Ti<sub>4</sub>TaPd<sub>3</sub> [Pmmm] by r²SCAN -> volume per atom 16 Å3/atom
Mg<sub>8</sub>Ni<sub>2</sub>Ir [C2/m] by r²SCAN -> volume per atom 17 Å3/atom
RbCa<sub>2</sub>PuCl<sub>8</sub> [P2/m] by r²SCAN+rVV10 -> volume per atom 30 Å3/atom
ScRh<sub>6</sub>Ir [Fm-3m] by r²SCAN -> volume per atom 14 Å3/atom
Ba<sub>2</sub>ZnSn [Fm-3m] by r²SCAN -> volume per atom 37 Å3/atom
NbNi<sub>4</sub>Au [F-43m] by r²SCAN -> volume per atom 12 Å3/atom
LaCo<sub>9</sub>Si<sub>4</sub> [I4/mcm] by r²SCAN -> volume per atom 12 Å3/atom
VNiAs [Pnma] by r²SCAN -> volume per atom 13 Å3/atom
OsSe<sub>2</sub>Br<sub>12</sub> [C2/m] by r²SCAN+rVV10 -> volume per atom 30 Å3/atom
Mg<sub>2</sub>HfFeRh<sub>4</sub> [P4/mmm] by r²SCAN -> volume per atom 15 Å3/atom
ordered Y<sub>3</sub>CTe<sub>0.5</sub>Se<sub>1.5</sub> [C2/m] by r²SCAN -> volume per atom 23 Å3/atom
FeCoB<sub>2</sub> [Pmc2<sub>1</sub>] by r²SCAN -> volume per atom 8 Å3/atom